{"formula": "orthorhombic RbCuPu2Se4", "sg": "Cmcm, no. 63", "xc": "r2SCAN+rVV10 shifted to the HSE06 gap", "onset of direct absorption at 10 per μm [eV]": 2.02}
{"formula": "Ga2GeTe", "sg": "I-42d", "case": "F on Te's site", "xc": "HSE06", "transition level above valence band (+1/-1) [eV]": 0.62, "transition level below conduction band (+1/-1) [eV]": 0.51}
{"formula": "cubic Tl2SnCl6", "sg": "Fm-3m, no. 225", "case": "valence-band holes", "xc": "HSE06 + SOC", "Seebeck coefficient at 600 K (doping 1e+18 per cm³) [μV/K]": 703, "Seebeck coefficient at 600 K (doping 1e+19 per cm³) [μV/K]": 505, "Seebeck coefficient at 600 K (doping 1e+20 per cm³) [μV/K]": 310, "Seebeck coefficient at 600 K (doping 1e+21 per cm³) [μV/K]": 138}
{"formula": "germanium-antimony-tellurium glass (24 at.% Ge, 36 at.% Sb and 40 at.% Te)", "xc": "r2SCAN with HSE06's shift", "remark": "a learned potential made the glass; this method failed a lab check: Tauc gap, between like materials", "theoretical Tauc gap [eV]": 0.380}
{"formula": "hexagonal BaAuSb", "sg": "P-6m2, no. 187", "case": "197Au nuclear gamma resonance (NGR) spectrum", "xc": "r2SCAN+rVV10", "quadrupole splitting (Au) [mm/s]": 4.73, "field gradient Vzz (Au) [×10²¹ V/m²]": 44.6, "field gradient's asymmetry (Au)": 0.00}
{"formula": "orthorhombic CaSn4Te5", "sg": "Immm, no. 71", "xc": "r2SCAN + SOC", "remark": "The undoped crystal's own electrons and holes change the coefficient by 10 μV/K or more up to 10¹⁸ per cm³ at 600 K and up to 10¹⁹ at 900 K, and the second set's often at heavier doping and lower temperature too. Those values hang on the gap, and on giving electrons and holes the same relaxation time. r2SCAN usually makes a gap too narrow. HSE06 gives these bands a gap of 0.40 eV", "undoped Seebeck coefficient (c, 900 K) [μV/K]": 73}
{"formula": "monoclinic perovskite BiMnO3", "sg": "C2/c, no. 15", "xc": "HSEsol", "formation energy [eV/atom]": -1.57}
{"formula": "orthorhombic TiGeO4", "sg": "Cmmm, no. 65", "case": "vanadium atom occupying a Ti lattice site, optimal growth conditions for forming the defect", "xc": "r2SCAN with HSE06 band edges", "formation energy with Fermi level in mid gap [eV]": -0.33}